{"compound": "In₄ScLuS₈", "space_group": "C2/m", "method": "TM", "density of electronic states g(E) within roughly 0.4 eV on either side of the Fermi level [states/eV per atom]": 0.381}
{"compound": "zinc(II) selenide", "system": "+2.25% [110] uniaxial strain, lateral dimensions fixed", "method": "DD-RSH-CAM", "calculated lowest direct band-gap energy E_dir [eV]": 2.808, "experimental value": "unstrained ZnSe (zincblende, F-43m): band gap 2.7 eV (298 K)"}
{"compound": "CdAl2O4", "space_group": "P-42m", "method": "GGA-PBEsol", "remark": "doubtful", "direction-averaged hole mass m_h (harmonic mean) [m_0]": 4.604}
{"compound": "Ni₅MnPtFe", "space_group": "P4/mmm", "method": "r2SCAN meta-GGA", "magnetization M [μB per atom]": 1.33}
{"compound": "ordered Sn₀.₂₅Si₀.₇₅", "space_group": "Pmmn", "system": "ε_biax = -2.25% in the (010) plane", "method": "DFT-LDA", "lowest optical-branch frequency at the BZ center (negative for an imaginary mode) [1/cm]": 68.09}
{"compound": "Nb₂WCN₂", "space_group": "Amm2", "method": "optB88-vdW", "density of electronic states g(E) within roughly 0.2 eV on either side of the Fermi level [states/eV per atom]": 0.128}
{"compound": "CdAg₂SiSSe₃", "space_group": "Cm", "method": "GGA-PBEsol", "ΔE_f [eV/atom]": -0.35}
{"compound": "Pb2HfGeN4", "space_group": "Cm", "method": "SevenNet-0 (machine-learned potential)", "bulk elastic modulus [GPa]": 65}
{"compound": "Cd2AlIn3O8", "space_group": "R-3m", "method": "r2SCAN meta-GGA", "ρ_calc [g/cm^3]": 6.614, "average nearest-neighbor distance [angstrom]": 2.060, "lattice parameter a [angstrom]": 6.423, "cell parameter along the c axis [angstrom]": 15.27, "average distance from Al to its 6 nearest neighbors [angstrom]": 1.975, "average distance from In to its 6 nearest neighbors [angstrom]": 2.172}
{"compound": "ScRbO₂", "space_group": "P4/nmm", "method": "vdW-DF-cx", "lowest optical-branch frequency at the BZ center (negative for an imaginary mode) [1/cm]": 79.96}
{"compound": "Pd₅Ge₇", "space_group": "I4mm", "method": "HSE06 hybrid DFT", "volume per atom [Å³ per atom]": 17.3}
{"compound": "CrK₂H₅", "space_group": "P4/mmm", "method": "r2SCAN meta-GGA", "volume per atom [Å³ per atom]": 15.9}
{"compound": "ordered Cs₀.₅Rb₀.₂₅K₀.₂₅H", "space_group": "P4/mmm", "method": "HSE06 hybrid DFT", "direction-averaged hole mass m_h (harmonic mean) [m_0]": 0.725, "modulus of rigidity (Hill average) [GPa]": 7.99, "Hill Young's modulus E_H [GPa]": 19.28, "frequency of the highest optical mode at Γ in the computed cell [1/cm]": 595.0, "ν (Hill average)": 0.206, "longitudinal sound velocity v_l (polycrystalline) [km/s]": 2.788}
{"compound": "Zr3CuGa5", "space_group": "P-62m", "method": "PET-OMat-S (machine-learned potential)", "modulus of rigidity (Hill average) [GPa]": 53.71, "Hill Young's modulus E_H [GPa]": 137.6, "single-crystal elastic constant C11 [GPa]": 161.8, "single-crystal elastic constant C12 [GPa]": 78.68, "single-crystal elastic constant C13 [GPa]": 73.11, "single-crystal elastic constant C33 [GPa]": 168.3}
{"compound": "RbAuSeSO8", "space_group": "P1", "method": "HSE06 hybrid DFT", "direction-averaged hole mass m_h (harmonic mean) [m_0]": 3.025, "E_mix (ref. RbAuS₂O₈ and RbAuSe₂O₈, both P-1) [meV/atom]": 2.396}
{"compound": "ordered HgS₀.₅Se₀.₂₅Te₀.₂₅", "space_group": "Cm", "method": "PBEsol+D3(BJ)", "volume per atom [Å³ per atom]": 27.4}
{"compound": "Cu₂AgAsTe₄", "space_group": "I-42m", "system": "ε_biax = -0.8% in the (001) plane", "method": "r2SCAN meta-GGA", "density of electronic states g(E) within roughly 0.2 eV on either side of the Fermi level [states/eV per atom]": 0.217, "strain energy per atom [meV/atom]": 0.681, "mean biaxial stress (tension positive) [GPa]": -0.453}
{"compound": "VWGe₂Si₂", "space_group": "Amm2", "method": "HSE06 hybrid DFT", "remark": "doubtful: it includes the strain energy of another functional's geometry", "ΔE_f [eV/atom]": -0.21}
{"compound": "KBSiS₄", "space_group": "I-4", "method": "HSE06+BSE", "lowest direct exciton binding energy [eV]": 0.530, "E_opt (first bright exciton) [eV]": 4.211, "refractive index at λ = 589 nm from the Bethe–Salpeter equation": 2.437}
{"compound": "AlRuMo", "space_group": "I4mm", "method": "GGA-PBEsol", "density of electronic states g(E) within roughly 0.2 eV on either side of the Fermi level [states/eV per atom]": 0.515, "average electron speed at the Fermi level [10⁵ m/s]": 4.390, "modulus of rigidity (Hill average) [GPa]": 124.8, "Hill Young's modulus E_H [GPa]": 317.4, "single-crystal elastic constant C11 [GPa]": 392.0, "single-crystal elastic constant C12 [GPa]": 128.8}
{"compound": "Bi₂SSeTe", "space_group": "P2₁/m", "method": "rVV10", "ΔE_f [eV/atom]": -0.35}
{"compound": "Zr2CO", "space_group": "P4/mmm", "method": "HSE06 hybrid DFT", "density of electronic states g(E) within roughly 0.4 eV on either side of the Fermi level [states/eV per atom]": 0.307, "frequency of the highest optical mode at Γ in the computed cell [1/cm]": 561.0}
{"compound": "Mg₃Hg₄Se₂Te₅", "space_group": "R3m", "method": "HSE06 hybrid DFT", "calculated lowest direct band-gap energy E_dir [eV]": 0.303, "direction-averaged hole mass m_h (harmonic mean) [m_0]": 0.161}
{"compound": "Pb₂CaF₆", "space_group": "Immm", "method": "r2SCAN meta-GGA", "ΔE_f [eV/atom]": -3.11}
{"compound": "PtSrO₃", "space_group": "Cmcm", "method": "PET-OMat-S+D3(BJ) (machine-learned potential)", "bulk elastic modulus [GPa]": 154}
{"compound": "Ge4S5O3", "space_group": "P1", "method": "DSH", "calculated bandgap energy [eV]": 4.24}
{"compound": "In2Ga3Ge", "space_group": "Pm", "method": "HISS", "remark": "doubtful: the cell and its end members may not have kept one structure", "E_mix (ref. InGa₂ and InGe₂, both I4/mmm) [meV/atom]": -3.514}
{"compound": "InPd₄Au", "space_group": "P3m1", "method": "r2SCAN meta-GGA", "ΔE_f [eV/atom]": -0.11}
{"compound": "chalcopyrite cadmium germanium arsenide", "system": "shear strain of +2.4% between the [001] and [110] directions", "method": "B1WC", "calculated bandgap energy [eV]": 0.38, "experimental value": "unstrained CdGeAs2 (I-42d): band gap 0.53 eV (0 K)"}
{"compound": "SnAu₂STe₂", "space_group": "P3m1", "method": "WC", "density of electronic states g(E) within roughly 0.2 eV on either side of the Fermi level [states/eV per atom]": 0.510}
{"compound": "CsRbAl2S4", "space_group": "C2", "method": "r2SCAN meta-GGA", "direction-averaged hole mass m_h (harmonic mean) [m_0]": 1.840, "frequency of the highest optical mode at Γ in the computed cell [1/cm]": 527.8, "E_mix (ref. RbAlS₂ and CsAlS₂, both C2/c) [meV/atom]": 3.710}
{"compound": "Al₄N₃P", "space_group": "Cm", "method": "PET-OMat-S (machine-learned potential)", "Debye temperature (elastic) [K]": 751.1}